cinnabar (HgS) in P3_221, #154 was studied in r2SCAN and r2SCAN+rVV10, where its maximum polar LO phonon wavenumber equals 358 1/cm.

tetragonal CrNbO6Ta in P4_2nm, #102 was studied in PBEsol+U, where its maximum polar LO phonon wavenumber equals 775 1/cm.

Within r2SCAN+U and HSE06, monoclinic Mg2O8V3 in C2/m, #12 is found to have a maximum polar LO phonon wavenumber of 853 1/cm.

monoclinic Cu2Ga2S3Te in C2, #5 was studied in DFT-r2SCAN, where its maximum polar LO phonon wavenumber equals 363 1/cm.

Within r2SCAN+U and HSE06, Mn3SnO8 in P63mc is found to have a maximum polar LO phonon wavenumber of 782 1/cm.

Within DFT-r2SCAN, monoclinic BiO3Sr in C2/c, #15 is found to have a maximum polar LO phonon wavenumber of 587 1/cm.

triclinic Ag2AsPSe4 in P1, #1 was studied in r2SCAN and r2SCAN+rVV10, where its maximum polar LO phonon wavenumber equals 380 1/cm.

trigonal F6MgPdZn in P-31c, #163 was studied in r2SCAN and HSE06, where its maximum polar LO phonon wavenumber equals 550 1/cm.

Within r2SCAN and r2SCAN+rVV10, BaY2Te4 in Pnma is found to have a maximum polar LO phonon wavenumber of 202 1/cm.

BaAgBiSe3 in P21/m was studied in r2SCAN and r2SCAN+rVV10, where its maximum polar LO phonon wavenumber equals 181 1/cm.

Within DFT-PBEsol, CaFe2O4-type BaGd2O4 is found to have a maximum polar LO phonon wavenumber of 558 1/cm.

Within r2SCAN and r2SCAN+rVV10, rhombohedral Cd4Te5Zn in R3m, #160 is found to have a maximum polar LO phonon wavenumber of 189 1/cm.

Within DFT-r2SCAN, orthorhombic Cu2KS4V in Ama2, #40 is found to have a maximum polar LO phonon wavenumber of 497 1/cm.

Sn2P2Se6 in Pc was studied in r2SCAN and r2SCAN+rVV10, where its maximum polar LO phonon wavenumber equals 470 1/cm.

triclinic O8P2SrZr in P-1, #2 was studied in DFT-r2SCAN, where its maximum polar LO phonon wavenumber equals 1218 1/cm.

monoclinic Ge2O6V in C2/c, #15 was studied in r2SCAN+U and HSE06, where its maximum polar LO phonon wavenumber equals 1002 1/cm.

monoclinic Bi3LaO12Ti3 in Pc, #7 was studied in DFT-r2SCAN, where its maximum polar LO phonon wavenumber equals 859 1/cm.

Within DFT-r2SCAN, CaWON2 in P1 is found to have a maximum polar LO phonon wavenumber of 1074 1/cm.

KAuF4 in I4/mcm was studied in DFT-r2SCAN, where its maximum polar LO phonon wavenumber equals 631 1/cm.

orthorhombic B3CsO5 in P2_12_12_1, #19 was studied in DFT-r2SCAN, where its maximum polar LO phonon wavenumber equals 1532 1/cm.

Li5TaO5 in C2/m was studied in DFT-r2SCAN, where its maximum polar LO phonon wavenumber equals 828 1/cm.

Within DFT-r2SCAN, triclinic Mo2N7Sr5 in P-1, #2 is found to have a maximum polar LO phonon wavenumber of 870 1/cm.

Nb2PS10 in P21212 was studied in r2SCAN and r2SCAN+rVV10, where its maximum polar LO phonon wavenumber equals 624 1/cm.

double perovskite BiLuO6Sr2 was studied in DFT-r2SCAN, where its maximum polar LO phonon wavenumber equals 641 1/cm.

hexagonal CuEr3GeS7 in P6_3, #173 was studied in DFT-r2SCAN, where its maximum polar LO phonon wavenumber equals 433 1/cm.

MnInO3 in P63/mmc was studied in r2SCAN+U and PBEsol+U, where its maximum polar LO phonon wavenumber equals 677 1/cm.

tetragonal AlInS4Zn in I-4, #82 was studied in DFT-r2SCAN, where its maximum polar LO phonon wavenumber equals 485 1/cm.

monoclinic Cl6Na3Sc in P2_1/c, #14 was studied in DFT-r2SCAN, where its maximum polar LO phonon wavenumber equals 360 1/cm.

Within r2SCAN+U and HSE06, apatite-type Ba5FMn3O12 is found to have a maximum polar LO phonon wavenumber of 853 1/cm.

Within DFT-r2SCAN, rhombohedral Ge3Na4O12Zr2 in R-3c, #167 is found to have a maximum polar LO phonon wavenumber of 950 1/cm.

monoclinic O7PSr2V in Cm, #8 was studied in DFT-r2SCAN, where its maximum polar LO phonon wavenumber equals 1132 1/cm.

tetragonal AgInMn2Se4 in I-42m, #121 was studied in r2SCAN+rVV10 and HSE06, where its maximum polar LO phonon wavenumber equals 251 1/cm.